Q: What does rev-vdW-DF2 give for the reaction Ti(N(CH3)2)2Cl2* → Ti(N(CH3)2)Cl2* + N(CH3)2* on Al-terminated γ-TiAl(110) precovered with 7.3 Cl per nm² (1.37 nm² cell) (remark: the layer has a lower arrangement that the search missed; the surface itself rearranges; counts from the reactant's rearranged layer; the top may be too high, as its layer is in a higher form than the reactant's; the search may have missed a lower arrangement of the layer; may include a further rebuilding of the surface; the layer is metastable)?
A: The Ti-N bond length in the transition state (breaking bond) is 3.30 Å, the modulus of the imaginary harmonic frequency of the transition structure on a rigid slab is 68 cm^-1, the net atomic Bader charges summed over the adsorbate in the transition state is -1.07 e and the ΔE<sub>ZPE</sub>‡ for the forward reaction is 0.03 eV.